DFT results

Within LAK on r2SCAN geometries, a Zn atom (bonded to 4 O; 2.67 Å from the defect) at an O vacancy holding one H (charge +1; as H on metal; the missing O was bonded to 1 Ga and 3 Zn; nearest metals Ga at 1.9 Å, Zn at 2.1 Å, Zn at 2.7 Å, Ga at 2.8 Å and Zn at 3.1 Å) in amorphous Ga-Zn oxide (Ga:Zn = 1:1) (remark: such values missed their lab check; a learned potential made the glass) is found to have a quadrupole coupling C_Q of ⁶⁷Zn of 33.2 MHz. Within HSE06 on r2SCAN geometries, a Zn atom (bonded to 4 O; 3.64 Å from the defect) at an O vacancy (charge +2; the missing O was bonded to 2 In and 2 Zn; nearest metals Zn at 2.1 Å, In at 2.2 Å, In at 2.3 Å, Zn at 2.4 Å and Zn at 3.2 Å) in amorphous In-Ga-Zn oxide (In:Ga:Zn = 5:1:6) (remark: such values missed their lab check; a learned potential made the glass) is found to have a quadrupole coupling C_Q of ⁶⁷Zn of 23.6 MHz. Within r2SCAN with semicore states, a Zn atom (bonded to 5 O at 1.92 to 2.32 Å) in non-crystalline In–Ga–Zn oxide with [In]:[Ga]:[Zn] = 3:2:1 (sample 4, generated by quenching, no defect introduced) (remark: such values missed their lab check; a learned potential made the glass) is found to have a quadrupole coupling C_Q of ⁶⁷Zn of -11.2 MHz. Within LAK on r2SCAN geometries, a Zn atom (bonded to 4 O; 3.01 Å from the defect) at interstitial H (charge -1; as a hydroxyl; nearest metals Zn at 2.4 Å, Zn at 2.4 Å, Zn at 2.6 Å, Zn at 2.8 Å and In at 2.9 Å) in a-InZnO (In:Zn = 1:5) (remark: such values missed their lab check; a learned potential made the glass; it may ionize in a larger cell; metals trap two of the electrons, and in HSE06 such forms are almost never as stable as charge +1) is found to have a quadrupole coupling C_Q of ⁶⁷Zn of -22.4 MHz. A Zn atom (bonded to 4 O; 3.19 Å from the defect) at an O vacancy holding two H (charge +2; as one H on metal and a hydroxyl; the missing O was bonded to 4 Zn; nearest metals Zn at 1.9 Å, Zn at 1.9 Å, Zn at 2.1 Å, Zn at 3.2 Å and Zn at 3.4 Å) in a-InZnO (In:Zn = 1:3) was studied in r2SCAN meta-GGA (remark: such values missed their lab check; a learned potential made the glass), where its quadrupole coupling C_Q of ⁶⁷Zn equals -25.0 MHz and its field-gradient asymmetry η equals 0.65. A Zn atom (bonded to 4 O; 3.73 Å from the defect) at an O vacancy (charge 0; the missing O was bonded to 1 In and 2 Zn; nearest metals Zn at 1.2 Å, In at 1.8 Å, Zn at 2.5 Å, Zn at 3.3 Å and Zn at 3.3 Å) in non-crystalline In–Ga–Zn oxide with [In]:[Ga]:[Zn] = 2:1:3 was studied in HSE06 on r2SCAN geometries (remark: such values missed their lab check; a learned potential made the glass), where its quadrupole coupling C_Q of ⁶⁷Zn equals -23.2 MHz. A Zn atom (bonded to 4 O at 1.94 to 2.02 Å) in amorphous Ga-Zn oxide (Ga:Zn = 1:2) (defect-free, quenched sample 6) was studied in LAK on r2SCAN geometries (remark: such values missed their lab check; a learned potential made the glass), where its quadrupole coupling C_Q of ⁶⁷Zn equals 29.0 MHz. A Zn atom (bonded to 5 O at 1.99 to 2.23 Å) in a-GaZnO (Ga:Zn = 1:5) (sample 6, generated by quenching, no defect introduced) was studied in r2SCAN with semicore states (remark: such values missed their lab check; a learned potential made the glass), where its quadrupole coupling C_Q of ⁶⁷Zn equals -11.8 MHz. Within HSE06 on r2SCAN geometries, a Zn atom (bonded to 4 O; 3.47 Å from the defect) at interstitial H (charge -1; as a hydroxyl; nearest metals Ga at 2.5 Å, Ga at 2.5 Å, Ga at 2.8 Å, In at 2.8 Å and In at 3.0 Å) in non-crystalline In–Ga–Zn oxide with [In]:[Ga]:[Zn] = 1:2:1 (remark: such values missed their lab check; a learned potential made the glass; it may ionize in a larger cell; metals trap two of the electrons, and in HSE06 such forms are almost never as stable as charge +1; includes a lasting rearrangement of the glass; the sign means little, as η is near 1) is found to have a quadrupole coupling C_Q of ⁶⁷Zn of -28.0 MHz. Within r2SCAN meta-GGA, a Zn atom (bonded to 4 O; 3.96 Å from the defect) at an O vacancy holding one H (charge -1; as H on metal; the missing O was bonded to 2 Ga and 1 Zn; nearest metals Ga at 1.8 Å, Ga at 1.9 Å, Ga at 3.1 Å, Ga at 3.1 Å and Zn at 3.3 Å) in a-GaZnO (Ga:Zn = 2:1) (remark: such values missed their lab check; a learned potential made the glass; metals trap two of the electrons) is found to have a quadrupole coupling C_Q of ⁶⁷Zn of 11.5 MHz and a field-gradient asymmetry η of 0.88. A Zn atom (bonded to 5 O; to 4 O without the defect; 3.41 Å from the defect) at an O vacancy holding one H (charge +1; as H on metal; the missing O was bonded to 2 In and 2 Zn; nearest metals Zn at 1.9 Å, In at 2.1 Å, In at 2.2 Å, Zn at 2.7 Å and Zn at 3.4 Å) in a-InZnO (In:Zn = 1:2) was studied in r2SCAN meta-GGA (remark: such values missed their lab check; a learned potential made the glass; includes a lasting rearrangement of the glass), where its quadrupole coupling C_Q of ⁶⁷Zn equals 31.5 MHz and its field-gradient asymmetry η equals 0.56. Within r2SCAN meta-GGA, a Zn atom (bonded to 4 O; 3.50 Å from the defect) (the lower in coupling of 2 such) at an O vacancy with one H 3.8 Å away (charge -1; as H on metal; the missing O was bonded to 3 Ga; the metals nearest to the vacant site are Ga at 1.4 Å, In at 2.1 Å, Zn at 2.4 Å, Ga at 3.3 Å and Ga at 3.4 Å) in amorphous In-Ga-Zn oxide (In:Ga:Zn = 1:3:2) (remark: such values missed their lab check; a learned potential made the glass; metals trap two of the electrons, and in HSE06 such forms are almost never as stable as charge +1) is found to have a quadrupole coupling C_Q of ⁶⁷Zn of 14.3 MHz and a field-gradient asymmetry η of 0.63. Within LAK on r2SCAN geometries, a Zn atom (bonded to 4 O; to 5 O without the defect; 2.64 Å from the defect) at an O vacancy holding one H (charge +1; as H on metal; the missing O was bonded to 1 In, 1 Ga and 2 Zn; nearest metals Ga at 1.8 Å, Zn at 2.0 Å, In at 2.5 Å, Zn at 2.6 Å and Ga at 3.2 Å) in non-crystalline In–Ga–Zn oxide with [In]:[Ga]:[Zn] = 1:1:4 (remark: such values missed their lab check; a learned potential made the glass) is found to have a quadrupole coupling C_Q of ⁶⁷Zn of 36.8 MHz. Within r2SCAN meta-GGA, a Zn atom (neighbours O at 1.98, 2.00 and 2.05 Å; H at 1.62 Å; nearest metal Zn at 3.00 Å; 1.62 Å from the defect) at an O vacancy with one H 2.9 Å away (charge -1; as H on metal; the missing O was bonded to 1 Ga and 2 Zn; the metals nearest to the vacant site are Ga at 1.5 Å, Zn at 1.7 Å, Zn at 1.8 Å, Zn at 2.7 Å and Ga at 3.3 Å) in amorphous In-Ga-Zn oxide (In:Ga:Zn = 1:3:6) (remark: such values missed their lab check; a learned potential made the glass; metals trap two of the electrons, and in HSE06 such forms are almost never as stable as charge +1) is found to have a quadrupole coupling C_Q of ⁶⁷Zn of 17.8 MHz and a field-gradient asymmetry η of 0.45. Within r2SCAN with semicore states, a Zn atom (bonded to 4 O at 1.94 to 2.04 Å) in a-InZnO (In:Zn = 5:1) (sample 5, generated by quenching, no defect introduced) (remark: such values missed their lab check; a learned potential made the glass; the sign means little, as η is near 1) is found to have a quadrupole coupling C_Q of ⁶⁷Zn of -15.6 MHz. Within r2SCAN meta-GGA, a Zn atom (bonded to 5 O; to 4 O without the defect; 3.45 Å from the defect) at an O vacancy with one H 4.6 Å away (charge -1; as H on metal; the missing O was bonded to 3 In and 1 Zn; the metals nearest to the vacant site are In at 1.7 Å, In at 2.3 Å, In at 2.5 Å, In at 2.5 Å and Zn at 3.5 Å) in a-InZnO (In:Zn = 1:1) (remark: such values missed their lab check; a learned potential made the glass; it may ionize in a larger cell; metals trap two of the electrons, and in HSE06 such forms are almost never as stable as charge +1) is found to have a quadrupole coupling C_Q of ⁶⁷Zn of -8.5 MHz and a field-gradient asymmetry η of 0.68. A Zn atom (neighbours O at 1.91, 1.95, 2.10, 2.11 and 2.45 Å; nearest metal Ga at 2.93 Å; 3.05 Å from the defect) at interstitial H (charge +1; as a hydroxyl; nearest metals Ga at 2.5 Å, In at 2.7 Å, In at 2.9 Å, Zn at 3.1 Å and Ga at 3.1 Å) in non-crystalline In–Ga–Zn oxide with [In]:[Ga]:[Zn] = 2:3:1 was studied in r2SCAN meta-GGA (remark: such values missed their lab check; a learned potential made the glass), where its quadrupole coupling C_Q of ⁶⁷Zn equals -24.8 MHz and its field-gradient asymmetry η equals 0.67. Within LAK on r2SCAN geometries, a Zn atom (bonded to 5 O at 1.95 to 2.22 Å) in non-crystalline In–Ga–Zn oxide with [In]:[Ga]:[Zn] = 1:4:1 (sample 4, generated by quenching, no defect introduced) (remark: such values missed their lab check; a learned potential made the glass) is found to have a quadrupole coupling C_Q of ⁶⁷Zn of 21.2 MHz. A Zn atom (bonded to 4 O at 1.98 to 2.14 Å) in a-InZnO (In:Zn = 2:1) (sample 4, generated by quenching, no defect introduced) was studied in r2SCAN with semicore states (remark: such values missed their lab check; a learned potential made the glass; the sign means little, as η is near 1), where its quadrupole coupling C_Q of ⁶⁷Zn equals -19.1 MHz. A Zn atom (bonded to 4 O; 2.83 Å from the defect) at interstitial H (charge +1; as a hydroxyl; nearest metals Zn at 2.4 Å, Zn at 2.5 Å, Zn at 2.7 Å, Zn at 2.8 Å and Ga at 3.1 Å) in non-crystalline In–Ga–Zn oxide with [In]:[Ga]:[Zn] = 3:1:2 was studied in LAK on r2SCAN geometries (remark: such values missed their lab check; a learned potential made the glass), where its quadrupole coupling C_Q of ⁶⁷Zn equals -14.4 MHz. Within r2SCAN meta-GGA, a Zn atom (bonded to 4 O; 3.24 Å from the defect) at an O vacancy holding one H (charge -1; as H on metal; the missing O was bonded to 3 Ga; nearest metals Ga at 1.7 Å, Ga at 2.0 Å, Ga at 2.2 Å, Ga at 3.0 Å and Zn at 3.3 Å) in amorphous InGaZnO4 (cooled at 3 K/ps) (remark: such values missed their lab check; a learned potential made the glass; metals trap two of the electrons, and in HSE06 such forms are almost never as stable as charge +1) is found to have a quadrupole coupling C_Q of ⁶⁷Zn of 14.9 MHz and a field-gradient asymmetry η of 0.62.